DFT results

cubic GaN, doped with 10^15 cm⁻³ Mg, grown at 750 °C with anion share 1; HSE (33% exact exchange); acceptor energy level: 0.351 eV
10^20.45 cm⁻³ Al-doped 4H-SiC from growth at 2200 °C and anion share 1; HSE06 with charged-cell correction; acceptor energy level: 0.213 eV
Cu2O, doped with 10^16 cm⁻³ Li, grown at 1100 °C with anion share 1; VASP (PBEsol); acceptor energy level: 0.145 eV
crystal of CuGaSe2 grown at anion share 1, copper share 1 and a temperature of 600 °C, with lithium doping of 10^19 per cm³; VASP (PBEsol); acceptor energy level: 0.0408 eV